Computed values

## rhombohedral Bi₂RuFeO₆ in #146
AM05 results
net magnetic moment: 0.38 μB/atom